Computed values

Task: estimate the PBE+D3 result for Ge2CO2 [#119].
Answer: elastic constant C33 39.77 GPa, elastic constant C44 27.15 GPa and Poisson's ratio (Hill average) 0.190

Q: What does DFT-PBEsol give for PbCdSeTe [R3m] (-1.6% uniaxial strain along [0001])?
A: The energy relative to the unstrained cell is 0.968 meV/atom and the uniaxial stress, positive in tension is -0.693 GPa.

Q: What does DFT (LDA) give for GeSi5C5Sn [P3m1]?
A: The density of states within about 0.4 eV of the Fermi level is 0.146 states/eV per atom.

Task: estimate the DFT-PBE result for GePb3 [#115] (pressure: 2 GPa) (remark: doubtful).
Answer: mean Fermi velocity 5.840 10⁵ m/s

Task: estimate the DFT-PBE result for CdAl2HfO6 [#164] (remark: without LO-TO splitting).
Answer: highest zone-center phonon 915 cm-1

Task: estimate the DFT-PBE result for Ga2SbAs [P3m1].
Answer: lowest optical phonon at the zone centre (negative if imaginary) 44.79 cm⁻¹

Task: estimate the GFN1-xTB (tight binding) result for hexagonal-diamond Ge.
Answer: shear modulus (Hill average) 30.99 GPa, Young's modulus (Hill average) 80.99 GPa, energy relative to the Cmcm structure -60.61 meV/atom, Poisson's ratio (Hill average) 0.307, Vickers hardness (empirical estimate) 4.679 GPa and longitudinal speed of sound in a polycrystal 4.737 km/s
As measured, Ge (Fd-3m) has a shear modulus of 52 GPa (300 K, sqrt(C44(C11-C12)/2) from single-crystal constants), a Young's modulus of 129 GPa, a Poisson's ratio of 0.28 and a longitudinal speed of sound of 5.41 km/s. As measured, Ge (diamond, Fd-3m) has a Knoop hardness of 780 kgf/mm² (300 K).

Task: estimate the AM05 result for Sr3ReH7 [#194] (uniaxial strain ε = +1.5% along [0001]).
Answer: electron effective mass 0.95 m_e

Q: What does GFN1-xTB (tight binding) give for Ga5AlAs5Sb [P3m1]?
A: The shear modulus (Hill average) is 20.12 GPa, the Young's modulus (Hill average) is 54.07 GPa, the elastic constant C11 is 81.93 GPa, the elastic constant C12 is 56.37 GPa, the elastic constant C13 is 30.37 GPa and the elastic constant C33 is 120.5 GPa.

Task: estimate the DFT-PBEsol result for NbCu [#187].
Answer: lattice constant a 2.726 Å, lattice constant c 4.605 Å, density 8.764 g/cm³ and mean distance to the nearest neighbour 2.726 Å

Q: What does DFT (LDA) give for TiWN2 [#166]?
A: The density of states within about 0.2 eV of the Fermi level is 0.523 states/eV per atom and the mean Fermi velocity is 6.055 10⁵ m/s.

Q: What does DFT-PBE give for Fe5Sn2As [Pbam]?
A: The lattice constant a is 5.293 Å, the lattice constant b is 10.26 Å and the lattice constant c is 4.245 Å.